Simulation summary

| crystal | space group | functional | remark | enthalpy of formation [eV atom⁻¹] |
|---|---|---|---|---|
| Fe3PbSn2 | P6/mmm | MACE-MPA-0 (machine-learned potential) | not the ground state | 0.12 |
| CaPd3B | P4mm | DFT-HSE06 | - | -0.66 |
| KYSeS | C2/m | DFT-r2SCAN | - | -2.09 |
| HfSb2 | P4/nmm | DFT-PBEsol | - | -0.41 |